First-principles data

Within r2SCAN, a vacant Ga site adjacent to substitutional Ti on the Ga site in beta-Ga2O3 (in the lowest form on its migration path) (remark: not checked against measurements) is found to have a charge-state -2 relaxation volume, Fermi level pinned to the valence band edge of 2.9 Å3 and a relaxation volume in charge state -2 with the Fermi level at the conduction band minimum of -11.5 Å3.

Within RPBE, the RuO2(110)-supported Rh_4 cluster (bare support) (unreacted with the surface) (remark: the same calculation in r2SCAN+rVV10 missed its lab check; the slab's magnetism may be an artefact; its magnetic state differs between methods) is found to have an energy of the heaped or upright form less the flat-lying form of 0.41 eV.

An O atom (bonded to 1 In and 2 Ga at 1.82 to 2.15 Å) in InGaZnO4 (amorphous, quench rate = 270 K/ps) (defect-free, quenched sample 8) was studied in r²SCAN with semicore states (remark: such values missed their lab check; a learned potential made the glass), where its electric quadrupole coupling constant C_Q of the O-17 nucleus equals 4.63 MHz.

Hf on In's site in zinc-blende InAs (F-43m) (charge +1, no free-carrier scattering, 1e20 defects/cm³) was studied in r²SCAN + T-matrix and Boltzmann transport (remark: this method missed its lab check on dopants that give free carriers; the defect's scattering is probably a little low; the host's gap nearly or wholly closes in this functional), where its average inverse relaxation time for phonon-defect scattering at 0.5 THz equals 0.11 ns⁻¹, its average inverse relaxation time for phonon-defect scattering at 1 THz equals 3.8 ns⁻¹, its average inverse relaxation time for phonon-defect scattering at 1.5 THz equals 25 ns⁻¹ and its average inverse relaxation time for phonon-defect scattering at 2 THz equals 22 ns⁻¹.

Y-doped wurtzite GaN with Y on 50% of cation sites (stress-free, one quasi-random Ga24Y24N48 cell) was studied in r²SCAN+rVV10, where its effective coordination of Ga atoms equals 3.8, its average bond length lav of Ga equals 1.971 Å, its effective coordination of Y atoms equals 4.2, its average bond length lav of Y equals 2.267 Å, its effective coordination of N atoms equals 3.5 and its average bond length lav of N equals 2.071 Å.

Within ωB97M-V/SMD//B3LYP-D4 with 12 explicit outer waters, aqueous [Zn(HO2)(H2O)5]⁺ (octahedral, singlet, ligand bound by 1 O, protonated at O; ligand, in any protonation state: peroxide) is found to have a total charge on the outer waters from IAO population analysis of 0.29 e.

Within ωB97M-V/SMD//B3LYP-D4, the intermediate state in Ga-P bond cleavage by OH⁻(aq) in GaP represented by the cluster Ga(OH)2(H2O)-PH2 (4 further explicit waters, etchant at 1 mol/L, hydrolysis; at this point: with the bond broken and no new group other than water on the metal) is found to have an intrinsic atomic orbital partial charge on the central gallium atom of 1.37 e and a partial charge on the leaving phosphorus from intrinsic atomic orbital analysis of -0.63 e.

Within PBEsol, the Σ53 (6-41)[11-2] symmetric tilt grain boundary in CsCl-type RhAl (remark: not checked against measurements) is found to have a grain boundary formation energy of 1.650 J m-2.

An O atom (bonded to 1 In and 2 Ga; 3.45 Å from the defect) at an O vacancy (charge +2; the missing O was bonded to 1 In and 2 Ga; nearest metals Ga at 1.8 Å, In at 2.3 Å, Ga at 2.7 Å, Ga at 2.8 Å and In at 3.2 Å) in amorphous oxide of In and Ga in the atomic ratio 1:1 was studied in r2SCAN (remark: such values missed their lab check; a learned potential made the glass; includes a lasting rearrangement of the glass), where its electric quadrupole coupling constant C_Q of the O-17 nucleus equals 5.31 MHz and its asymmetry parameter η of the electric field gradient tensor equals 0.37.

A top La atom (originally bonded to 9 F) on LaF3 surface with (0001) orientation (1.33 nm² cell) was studied in r²SCAN+rVV10, where its Bader net atomic charge (NAC) of La equals 2.39 e and its minimum bond length of the La atom to the surface equals 2.37 Å.

Within ωB97M-V/SMD//B3LYP-D4 with 12 explicit outer waters, [Sn(NH3)(OH)(H2O)2]+ (solvent: water) (seesaw, singlet) is found to have a total charge on the outer waters from IAO population analysis of 0.16 e.

Within RPBE, a near-interface Si dangling-bond defect backed by one Si and two O in SiO2 on Si(110) (1.4 Å into the amorphous SiO2 from interface 1, total charge 0, reaction: Si-H → H in one of that atom's back bonds) (remark: one path at one site in one model; the bonds that change differ from those named; the same calculation in HSE06 missed its lab check) is found to have an energy of the final state relative to the initial state of 1.62 eV.

Interstitial O in o-HfO2 (No. 29) (charge +1, spin 1/2, about C1 symmetry, nucleus: Hf with 7 O at 2.03 to 2.25 Å, 4.56 Å from the atom with the most spin) was studied in DD-PBE0 on HSE06 geometries (remark: this charge is never the stable one; the electron may be partly the host's own; the isotropic part lacks core polarization), where its A_iso(¹⁷⁷Hf) equals 5.38 MHz and its b(¹⁷⁷Hf) in A∥ = a + 2b equals 0.91 MHz.

hexagonal ZnO (P63mc) with H substituting for 2.78% of the O atoms (1.2×10²¹ cm⁻³) (periodic array of neutral dopants, at the undoped r2SCAN lattice, site symmetry 3m, no spin-orbit coupling) was studied in r2SCAN (remark: the same calculation in HSE06 missed its lab check; another form is close in energy, and other methods may prefer it), where its calculated Δ(EC − EV) of the pristine host with the same density n of jellium-compensated electrons equals -0.025 eV, its increase in the optical gap ΔEg,opt (undoped host, equal electron density in jellium) equals 1.335 eV, its optical effective mass of the undoped host with the same number of electrons added in a jellium background equals 0.469 m_0 and its unscreened plasma frequency of the undoped host with the same number of electrons in a jellium background equals 1.86 eV.

Within rev-vdW-DF2//r²SCAN+rVV10, butyl(dimethylamino)dimethylsilane adsorbed on OH-terminated amorphous Al2O3 (7.2 OH nm⁻²) (2.22 nm² cell) (remark: not checked against measurements; one patch of a glass that a learned potential made; the slab has a lower form) is found to have an adsorption energy for molecular (undissociated) adsorption, negative if favorable of -1.25 eV.

Within r²SCAN+rVV10, the etch step Cl2(g) → Cl (held as an anion, near the surface but with no covalent bond to it) + Cl (on 3 Mo) (Cl2 breaking its Cl-Cl bond) on monolayer MoS2, with one top S in 16 missing (1.40 nm² cell) (remark: not checked against measurements) is found to have a relative energy of the product (separated reactants = 0) of -2.43 eV.

Within transition-state theory with Eckart tunneling on PBE0-D3(BJ)//ωB97X-D3(BJ), the gas-phase reaction Al(CH3CH(CH3)O)(CH3)2 + Si(OH)(CH3)(OSiH3)2 → Al(OSi(CH3)(OSiH3)2)(CH3CH(CH3)O)(CH3) + CH4 (second reactant: a molecular model of a silanol beside a methyl; surface modeled: a low-k organosilicate) (remark: not checked against measurements; overstated, as the saddle lies below the reactants) is found to have a log10 k at 100 °C (high-pressure limit, k in cm³ molecule⁻¹ s⁻¹) of -12.8, a log10 k at 200 °C (high-pressure limit, k in cm³ molecule⁻¹ s⁻¹) of -14.0, a log10 k at 300 °C (high-pressure limit, k in cm³ molecule⁻¹ s⁻¹) of -14.8 and a log10 k at 400 °C (high-pressure limit, k in cm³ molecule⁻¹ s⁻¹) of -15.2.

Within r2SCAN, an H atom (neighbours Zn at 1.69 Å (which has 3 O), Zn at 1.96 Å (4 O); nearest O at 2.34 and 2.52 Å) with the most spin in its sphere at an O vacancy holding two H (charge +1; as two H on metals; the missing O was bonded to 2 In, 1 Ga and 1 Zn; nearest metals In at 2.1 Å, In at 2.1 Å, Ga at 2.3 Å, Zn at 2.8 Å and Ga at 3.3 Å) in a-In–Ga–Zn–O with cation ratio In:Ga:Zn = 3:1:2 (remark: a learned potential made the glass; this form is never the stable one in HSE06) is found to have a ¹H a_iso of 824 MHz, a ¹H hyperfine coupling tensor principal component (smallest in magnitude) of 823 MHz, an A_mid(¹H) (hyperfine principal value of intermediate magnitude) of 824 MHz and a ¹H HFCC (largest-magnitude principal component) of 826 MHz.

Within LDA, wurtzite GaN:Sc with 16.7% cation substitution and Sc columns running along the c axis (stress-free, Ga40Sc8N48 cell, uniform polarization reversal through the layered hexagonal structure) is found to have a c-axis spontaneous polarization, half the polarization change on switching of 127.8 μC cm⁻².

Within harmonic transition-state theory on RPBE//rev-vdW-DF2, the reaction cyclo[C(CHCH2)CHCHCHCH]* + O* → cyclo[C(CHCH)CHCHCHCH]* + OH* on Ru(0001) is found to have a log10 of the forward rate constant in site⁻¹ s⁻¹ at 200 °C and unit coverages of -3.1, a log10 of the forward rate constant in site⁻¹ s⁻¹ at 300 °C and unit coverages of -0.2, a log10 of the forward rate constant in site⁻¹ s⁻¹ at 400 °C and unit coverages of 1.8 and a log₁₀(k_−1/s⁻¹), reverse step, per site with θ = 1 for each reacting adsorbate, T = 300 °C of 4.1.

the gas-phase dissociation n-C4F9 → n-C3F7 + CF2 (parent molecule: nonafluorobutyl radical) was studied in B2GP-PLYP-D3(BJ)//ωB97X-D3(BJ) (remark: not checked against measurements), where its BDE at 0 K equals 2.22 eV.

An O atom (bonded to 2 In and 1 Ga; 1.96 Å from the defect) at interstitial H (charge -1; as a hydroxyl; nearest metals Zn at 2.5 Å, In at 2.8 Å, In at 2.8 Å, Ga at 3.0 Å and Ga at 3.1 Å) in amorphous In-Ga-Zn oxide (In:Ga:Zn = 4:1:1) was studied in HSE06 on r²SCAN geometries (remark: such values missed their lab check; a learned potential made the glass; it may ionize in a larger cell; metals trap two of the electrons, and in HSE06 such forms are almost never as stable as charge +1), where its electric quadrupole coupling constant C_Q of the O-17 nucleus equals 3.20 MHz.

La-doped monoclinic Hf0.5Zr0.5O2 (P21/c) with La on 6.25% of cation sites and charge-compensating vacancies on 1.56% of O sites (clamped to the polar phase's (001) plane at -1% biaxial strain, in its own lowest orientation, one quasi-random Hf15Zr15La2O63 cell) was studied in HSE06 on r²SCAN+rVV10 geometries (remark: not checked against measurements), where its calculated energy band gap (counting any defect levels) equals 5.08 eV.

The reaction Ru(chd)(CO)3 → Ru(chd)(CO)2* + CO (Ru(chd)(CO)3 = tricarbonyl(1,3-cyclohexadiene)ruthenium) at a full inhibitor layer of bis(dimethylamino)dimethylsilane (bound by SiMe2(NMe2)2 + H* → SiC4H12N* + C2H7N; 2.1 per nm²), less one molecule per cell, on OH-terminated amorphous SiO2 (4.1 OH nm⁻²) (1.45 nm² cell, gas at 10 Pa) was studied in transition-state theory on ωB97M-V//r²SCAN+rVV10 (remark: not checked against measurements; one patch of a glass that a learned potential made; the reference layer relaxed to a lower form; the slab has a lower form; with estimated vibrations), where its log10 of the net rate per site in s⁻¹ at 150 °C, ignoring competing reactions equals -8.2, its log10 of the net rate per site in s⁻¹ at 250 °C, ignoring competing reactions equals -6.6 and its log10 of the net rate per site in s⁻¹ at 350 °C, ignoring competing reactions equals -5.5.

interstitial H near the interface of amorphous Al2O3 on amorphous InGa3Zn2O8 (2.6 Å into the amorphous Al2O3 from interface 1, bonded to 1 O at charge +1, bonded to 1 Al at charge -1) was studied in HSE06 (remark: one site in one model; a metastable level; this method missed its lab check), where its ε_vert(-1→0) − E_VBM(a-InGa3Zn2O8) equals 0.65 eV, its E_relax after vertical transition (-1 → 0) equals 1.69 eV and its configuration coordinate displacement ΔQ for the 0/-1 transition equals 4.1 amu^½ Å.

Within PBEsol, Sc-doped wurtzite GaN with Sc on 41.7% of cation sites (stress-free, one quasi-random Ga28Sc20N48 cell, lowest unconstrained path found for polarization reversal in 48 formula units) (remark: not checked against measurements) is found to have a ΔEsw (switching barrier) of 69.7 meV per formula unit.

Within PBEsol ΔSCF on r²SCAN+rVV10 geometries, a Zr atom (in C9H17N2Zr; bonded to 2 N and 5 C, and to 2 O of the surface) of the adsorbed product of the step O-H* + ZrCp(NMe2)3 → O-Zr(C5H5)(NMe2)2* + HNMe2 on hydroxylated hexagonal La2O3(0001), with 10.0 OH per nm² (coverage 0.83 per nm²) (remark: its lab check passed, but had no case like this; one of several forms of this termination; the surface is metastable, as it has a lower form; its calibration, in a metal, may not carry over; the product may have lower forms; a little less sure, as it converged slowly; less sure for a transition metal in a compound) is found to have a Zr 3d5/2 binding energy (referenced to the vacuum level of the adsorbate-free surface, calibrated to one measured line) of 184.17 eV.

Rh2Ge (Pnma) (r2SCAN structure, axes b < a < c) was studied in PBEsol + Boltzmann transport with a constant relaxation time (remark: the same calculation in r2SCAN missed its lab check on Hall coefficients for a constant mean free path), where its low-field Hall coefficient R0 for H ∥ a at T = 295 K equals 2.51 ×10⁻¹⁰ m³/C, its low-field Hall coefficient R0 for H ∥ b at T = 295 K equals -0.756 ×10⁻¹⁰ m³/C, its initial slope dρ_H/dB of the ordinary Hall resistivity at 295 K for B ∥ c (negative if electron-like) equals -4.12 ×10⁻¹⁰ m³/C and its directionally averaged low-field Hall coefficient R0 at T = 295 K equals -0.789 ×10⁻¹⁰ m³/C.

Within PBEsol ΔSCF on r²SCAN+rVV10 geometries, an O atom (in C3H9HfO3; bonded to C and Hf; one of 3 alike) of the adsorbed product of the step Si-H* + Hf(OMe)4 → Si-Hf(OMe)3* + MeOH on Si(100)-(2×1), with one H on each dimer atom (coverage 0.85 per nm²) (remark: not checked against measurements; the product may have lower forms) is found to have an O 1s core-electron binding energy shift (ΔCEBE) relative to O bonded to both C and Hf in gas-phase tetramethoxyhafnium of -0.21 eV.

a vacancy of Pt beside a vacancy of Se in free-standing monolayer 1T-PtSe2 was studied in HSE06 (remark: depends on the cell's size; not checked against measurements), where its pair binding energy (energy released on pairing) for neutral defects equals 1.18 eV.

Within rev-vdW-DF2 with spin-orbit coupling, a parallel bilayer of SnS2 on H-MoTe2 in AbA CaB stacking (sites lettered from the bottom, anions in capitals, strained to a common lattice) (remark: not checked against measurements; rough, as the gap is nearly or fully closed) is found to have a valence band edge Ev(K) relative to the vacuum above the top surface of -5.285 eV, a projected weight of the highest-energy valence band state on layer 1 from the bottom of 100 %, a projected weight of the highest-energy valence band state on layer 2 from the bottom of 0.00 %, a conduction band edge at M with respect to the vacuum level above the slab of -5.390 eV, a fraction of the CBM probability density in layer 1 from the bottom of 3 % and a fraction of the CBM probability density in layer 2 from the bottom of 97 %.

The reaction O-H* + Ru(tmm)(CO)3 → O-Ru(CO)3(tmm·H)* (Ru(tmm)(CO)3 = tricarbonyl(trimethylenemethane)ruthenium) at a full inhibitor layer of (dimethylamino)trimethylsilane (bound by SiMe3(NMe2) + H* → SiC3H9* + C2H7N; 3.0 per nm²) on hydroxylated ZrO2(-111) in the monoclinic phase, with 4.5 bridging OH/nm² (1.33 nm² cell) was studied in ωB97M-V//r²SCAN+rVV10 (remark: not checked against measurements; from a constrained structure, not a true saddle), where its transition-state energy relative to the separated reactants equals 3.81 eV, its activation barrier from the adsorbed state equals 4.31 eV and its ΔETS, inhibited minus uninhibited surface, each at its best site equals 3.36 eV.